Computed values

Calculations on platinum substituting for gold in Nb2Ru2Au in P4/mbm, no. 127 (1 in 6) with GGA-PBEsol yield a ΔE_sub of -0.49 eV. With HSE06, we obtain for sulfur substituting for phosphorus (4-fold site) in Ca2Pt7GaP3 in F222, no. 22 (1 in 12) a ΔE_sub of 0.14 eV.